Compound & System & Method & Remark & Result \\
\hline
hydroxylated monoclinic ZrO$_2$(001) with 7.5 bridging OH per nm² & etch step *Zr + *OH + HF(g) + NH3(g) → *Zr-F + H2O(g) + NH3(g) (HF turning OH into H2O, with NH3 as the proton's relay), computational cell spanning 1.07 nm² in the surface plane & HSE06-D3(BJ)//r²SCAN+rVV10 & not checked against measurements; a better way to the gas may need less; a higher saddle may lie on the way; a lower path may exist; the saddle covers only a later part of the step & overall E$_a$ (max. rise from any state to a later one, incl. desorption) 2.23 eV \\
hydroxylated wurtzite ZnO(0001) (5.6 bridging OH nm⁻²) & reaction O-H* + SnBr4 → O-SnBr3* + HBr (first ligand exchange), cell cross-section 1.08 nm² parallel to the surface & HSE06-D3(BJ)//r²SCAN+rVV10 & r2SCAN+rVV10 missed its lab check on barriers; a higher saddle may lie on the way; the path ends above the lowest product, and the step's own rise may be far lower; the polar slab has an unscreened field; the saddle covers only a later part of the step; the saddle may be that of another motion & effective energy barrier including the desorption step (largest climb from any state to any later state) 2.87 eV \\